At the r2SCAN meta-GGA level, the (10-10) surface plane of CaPtAl (P-62m) (11.8 Å thin film) shows a mean NN distance of 2.692 Å, a separation of the film's two opposite outermost atomic planes of 10.98 Å and a minimum nearest-neighbour distance of 2.512 Å. At the DFT (PBEsol) level, Ru2IrCuAl2 (P4/mmm) shows a density of states within about 0.2 eV of the Fermi energy of 0.994 states/eV per atom. According to r2SCAN meta-GGA, the (11-20) surface of Cd5S4Se (R-3m) (7.7 Å film) has a mean NN distance of 2.570 Å, a separation of the film's two opposite outermost atomic planes of 6.434 Å and a minimum nearest-neighbour distance of 2.536 Å. At the r²SCAN+SOC level, Sc2TiNbGe2 (P-4m2) shows a density of states within about 0.2 eV of the Fermi energy of 0.725 states/eV per atom. According to PET-MAD-S 1.6 (machine-learned potential), Na2Cd2AsP (P-4m2) has a Debye temperature (elastic) of 289.7 K. At the r²SCAN+SOC level, a neutral Al-site vacancy (V_Al) (next to 8 Al and 2 Rh) in CaRhAl11 (P-1) (supercell size: 26 atoms) shows a density of states within about 0.4 eV of the Fermi energy of 0.348 states/eV per atom. According to N12-SX, Zn4AlIn3N4O4 (P1) has a reflectivity at 589 nm of 17.33 %, a refractive index at 589 nm of 2.426, a k at 589 nm of 0.028, a refractive index at 193 nm of 2.289 and a k at 193 nm of 0.768. According to r2SCAN meta-GGA, Mg3Sc4Cu (P4/mmm) has an a-axis lattice constant of 3.267 Å and a c of 16.39 Å.